When the Mössbauer signal from 99Ru nuclei in TaRuRhCu in F-43m, no. 216 is calculated with r²SCAN, the δ(Ru) relative to metallic Ru is -0.25 mm/s and the Mössbauer quadrupole coupling of ruthenium is 0.00 mm/s.
When the Mössbauer signal from 99Ru nuclei in Ba<sub>2</sub>PrRuO<sub>6</sub> in C2/m, no. 12 is calculated with r²SCAN, the δ(Ru) relative to metallic Ru is 0.09 mm/s, the Mössbauer quadrupole coupling of ruthenium is 0.02 mm/s, the main component V<sub>zz</sub> of the EFG tensor at Ru is 0.32 ×10²¹ V/m² and the ruthenium electric field gradient (EFG) asymmetry parameter is 0.15.
We ran r²SCAN on the Mössbauer signal from 99Ru nuclei in PaSc<sub>3</sub>Ru<sub>3</sub> in R3m, no. 160 and found that its δ(Ru) relative to metallic Ru is -0.05 mm/s, its Mössbauer quadrupole coupling of ruthenium is 1.12 mm/s, its main component V<sub>zz</sub> of the EFG tensor at Ru is 14.5 ×10²¹ V/m² and its ruthenium electric field gradient (EFG) asymmetry parameter is 0.21.
When the Mössbauer signal from 99Ru nuclei in Ta<sub>3</sub>Ru<sub>2</sub>Pt in Pmma, no. 51 is calculated with r²SCAN, the δ(Ru) relative to metallic Ru is 0.00 mm/s, the Mössbauer quadrupole coupling of ruthenium is 0.23 mm/s, the main component V<sub>zz</sub> of the EFG tensor at Ru is 2.91 ×10²¹ V/m² and the ruthenium electric field gradient (EFG) asymmetry parameter is 0.62.
When the Mössbauer signal from 99Ru nuclei in TiFeRuRh in F-43m, no. 216 is calculated with r²SCAN, the δ(Ru) relative to metallic Ru is -0.17 mm/s and the Mössbauer quadrupole coupling of ruthenium is 0.00 mm/s.
We ran r²SCAN on the Mössbauer signal from 99Ru nuclei in YRu<sub>4</sub>P<sub>3</sub> in P4/mmm, no. 123 and found that its δ(Ru) relative to metallic Ru is -0.46 mm/s, its Mössbauer quadrupole coupling of ruthenium is 0.14 mm/s, its main component V<sub>zz</sub> of the EFG tensor at Ru is 1.77 ×10²¹ V/m² and its ruthenium electric field gradient (EFG) asymmetry parameter is 0.74.
We ran r²SCAN on the 99Ru Mössbauer spectrum of SrRuO3 in Cmmm and found that its δ(Ru) relative to metallic Ru is -0.28 mm/s, its Mössbauer quadrupole coupling of ruthenium is -1.47 mm/s, its main component V<sub>zz</sub> of the EFG tensor at Ru is -19.0 ×10²¹ V/m² and its ruthenium electric field gradient (EFG) asymmetry parameter is 0.02.
We ran r²SCAN on the Mössbauer signal from 99Ru nuclei in GdRu<sub>2</sub>Si<sub>2</sub> in I4/mmm, no. 139 and found that its δ(Ru) relative to metallic Ru is -0.29 mm/s, its Mössbauer quadrupole coupling of ruthenium is 0.48 mm/s, its main component V<sub>zz</sub> of the EFG tensor at Ru is 6.22 ×10²¹ V/m² and its ruthenium electric field gradient (EFG) asymmetry parameter is 0.00.
We ran r²SCAN on the Mössbauer signal from 99Ru nuclei in NiRuRh<sub>2</sub> in Pmmm, no. 47 and found that its δ(Ru) relative to metallic Ru is -0.02 mm/s, its Mössbauer quadrupole coupling of ruthenium is 0.09 mm/s, its main component V<sub>zz</sub> of the EFG tensor at Ru is 1.19 ×10²¹ V/m² and its ruthenium electric field gradient (EFG) asymmetry parameter is 0.35.
When the Mössbauer signal from 99Ru nuclei in TiNbRu<sub>2</sub> in Fm-3m, no. 225 is calculated with r²SCAN, the δ(Ru) relative to metallic Ru is 0.02 mm/s and the Mössbauer quadrupole coupling of ruthenium is 0.00 mm/s.
We ran r²SCAN on the Mössbauer signal from 99Ru nuclei in RuIrGa<sub>2</sub> in Fm-3m, no. 225 and found that its δ(Ru) relative to metallic Ru is -0.67 mm/s and its Mössbauer quadrupole coupling of ruthenium is 0.00 mm/s.
When the Mössbauer signal from 99Ru nuclei in NiRu<sub>2</sub>Ir<sub>6</sub> in C2/m, no. 12 is calculated with r²SCAN, the δ(Ru) relative to metallic Ru is -0.15 mm/s, the Mössbauer quadrupole coupling of ruthenium is -0.14 mm/s, the main component V<sub>zz</sub> of the EFG tensor at Ru is -1.76 ×10²¹ V/m² and the ruthenium electric field gradient (EFG) asymmetry parameter is 0.00.